First-principles data

Crystal; Space group; Theory; C_abs/V of a small sphere in water (400–700 nm) [μm²/μm³]; C_abs/V of a small sphere in water (700–1350 nm) [μm²/μm³]
Y3Pd2Zn3; P-62m; r2SCAN; 23; 4.7